Simulation summary

Compound; Space group; System; Functional; Remark; Result
HfO2 (hafnium(IV) oxide); Pca2_1; Y-Si pair (Y_Hf–Si_Hf), in its lowest form at each charge; HSE06; "the pair may not be bound; not checked against measurements"; "P_min (q = -3, E_F at VBM), lowest principal value of the elastic dipole tensor P_ij (P > 0 for expansion) 17.7 eV; elastic dipole P_mid (intermediate eigenvalue, positive for outward expansion of the crystal), charge -3, E_F = VBM 20.7 eV; highest principal component of the elastic dipole tensor, P_max (charge state -3, Fermi level at the valence band maximum, positive for expansion of the host) 30.3 eV"
monoclinic gallium sesquioxide; -; S-Be pair (S_O–Be_Ga), in its lowest form at each charge; DD-r²SCAN; not checked against measurements; "P_min (q = -1, E_F at VBM), lowest principal value of the elastic dipole tensor P_ij (P > 0 for expansion) 0.6 eV; elastic dipole P_mid (intermediate eigenvalue, positive for outward expansion of the crystal), charge -1, E_F = VBM 1.6 eV; highest principal component of the elastic dipole tensor, P_max (charge state -1, Fermi level at the valence band maximum, positive for expansion of the host) 11.3 eV"
4H-carborundum; -; vacancy-S pair (V_Si–S_C), in its lowest form at each charge; r2SCAN; "the spin is unsure; not checked against measurements"; "P_min (q = +1, E_F at VBM), lowest principal value of the elastic dipole tensor P_ij (P > 0 for expansion) 8.0 eV; elastic dipole P_mid (intermediate eigenvalue, positive for outward expansion of the crystal), charge +1, E_F = VBM 13.1 eV; highest principal component of the elastic dipole tensor, P_max (charge state +1, Fermi level at the valence band maximum, positive for expansion of the host) 14.5 eV"
α-aluminum(III) oxide; -; Mg-Ge pair (Mg_Al–Ge_Al), in its lowest form at each charge; HSE06; "the pair may not be bound; not checked against measurements"; "P_min (q = -2, E_F at VBM), lowest principal value of the elastic dipole tensor P_ij (P > 0 for expansion) 10.8 eV; elastic dipole P_mid (intermediate eigenvalue, positive for outward expansion of the crystal), charge -2, E_F = VBM 36.0 eV; highest principal component of the elastic dipole tensor, P_max (charge state -2, Fermi level at the valence band maximum, positive for expansion of the host) 39.4 eV"
wurtzite gallium mononitride; -; P-Mn pair (P_N–Mn_Ga), in its lowest form at each charge; DD-r²SCAN; not checked against measurements; "P_min (q = +1, E_F at VBM), lowest principal value of the elastic dipole tensor P_ij (P > 0 for expansion) 9.9 eV; elastic dipole P_mid (intermediate eigenvalue, positive for outward expansion of the crystal), charge +1, E_F = VBM 16.4 eV; highest principal component of the elastic dipole tensor, P_max (charge state +1, Fermi level at the valence band maximum, positive for expansion of the host) 23.6 eV"
MgO; Fm-3m; B on Mg's site next to Na on Mg's site, in its lowest form at each charge; DD-r²SCAN; "the supercell may bias an open shell's anisotropy; not checked against measurements"; "P_min (q = +1, E_F at VBM), lowest principal value of the elastic dipole tensor P_ij (P > 0 for expansion) 5.4 eV; elastic dipole P_mid (intermediate eigenvalue, positive for outward expansion of the crystal), charge +1, E_F = VBM 9.6 eV; highest principal component of the elastic dipole tensor, P_max (charge state +1, Fermi level at the valence band maximum, positive for expansion of the host) 13.1 eV"